Computed values

We ran r2SCAN+rVV10 on a cluster of 3 Mn atoms on α-cristobalite SiO2(101) with 4.9 surface F per nm² (putative global minimum, unreacted with the surface) (remark: this method missed its lab check; rests on an intact structure that is metastable against reacting with the surface) and found that its dissociation energy for loss of one atom as an isolated adatom is 1.50 eV.